Computed values

Q: What does PBE0 give for AlGaSbAs (Cm)?
A: The calculated min. direct gap is 1.250 eV.

Q: What does DFT (PBEsol) give for tetragonal ZrNiSi2 (P4/mmm, No. 123)?
A: The E_form is -0.57 eV per atom.

Task: estimate the DFT (PBE) result for TaNbO5 (I4mm).
Answer: cell volume per atom 19.2 A^3/atom

Q: What does DFT (PBEsol) give for trigonal Cd6S2Se3Te (P31m, No. 157) (uniaxial strain ∥ [0001]: -1.2%)?
A: The average transverse strain is 0.389 %.